crystal & system & functional & remark & result \\
\hline
O vacancy with added N near the Al$_2$O$_3$/Ga-terminated GaAs(001) interface & 0.1 Å into the amorphous Al2O3 from interface 1, the upper cation-terminated (001) face of GaAs against Al2O3 & r2SCAN & one site in one model; includes a wider rearrangement of the stack; a lower structure may be missing; not checked against measurements & nitrogen binding energy referenced to the free atom (Fermi energy at the GaAs valence-band maximum, positive if favourable) 3.22 eV; N binding energy relative to the gas-phase atom (positive when bound, E$_F$ midway between the VBM and CBM of GaAs) 4.50 eV; N removal energy referenced to the free atom at E$_F$ = E$_v$ + E$_g$ of GaAs (positive if bound) 5.78 eV \\
amorphous ZrO2 on amorphous Al2O3 & O atom (bonded to 3 Zr at 2.04 to 2.30 Å; 1.7 Å from the defect's centre; 5.6 Å into the amorphous ZrO2 from the interface) at an O vacancy (charge +2; 5.6 Å into the amorphous ZrO2 from the interface) in a stack & r2SCAN ΔSCF on HSE06 geometries & atoms' shifts narrowly missed their lab check; one small model of the interface; includes a wider rearrangement of the stack & O 1s core-level shift with respect to the mean binding energy in the interior of a-ZrO$_2$ without the defect 0.26 eV \\